Calculated properties

amorphous Si3N4, surface groups: 4.3 NH2/nm² + 4.3 NH/nm², reaction [C5H7O2]* + HfCpCl3 → Cl* + [C5H7O2]Hf(C5H5)Cl2 (HfCpCl3 = trichloro(cyclopentadienyl)hafnium) at a full inhibitor layer of acetylacetone (enol) (bound by Hacac + NH2* → C5H7O2* + NH3; 3.4 per nm²), 1.16 nm² cell, gas at 10 Pa by transition-state theory on ωB97M-V//r²SCAN+rVV10 (remark: not checked against measurements; from a constrained structure, not a true saddle; its edge-sharing tetrahedra may be unusually reactive; one patch of a glass that a learned potential made; the slab has a lower form; with estimated vibrations) → Arrhenius activation energy of the reaction from the adsorbed state (250 °C) 4.30 eV, log10 of the rate constant of the reaction from the adsorbed state in s⁻¹ (250 °C) -28.3, log10 of the reaction probability per collision (250 °C) -37.9